Calculated properties

RPBE//r2SCAN+rVV10 run on Ge(110), with one H on each top Ge atom, after replacing 4.4 H per nm² by Cl, reaction H(surface) + 1/2 Cl2(g) → Cl(surface) + 1/2 H2(g), 1.36 nm² cell (remark: r2SCAN+rVV10 missed its lab check on metals) finished: average reaction energy from zero to this coverage = -1.32 eV
rev-vdW-DF2//r2SCAN+rVV10 run on O-substituted ZrN(100) (7.2 N per nm² replaced, starting from the bare surface), reaction N(surface) + 1/2 O2(g) → O(surface) + 1/2 N2(g), 0.84 nm² supercell (remark: not checked against measurements) finished: average reaction energy from zero to this coverage = -1.65 eV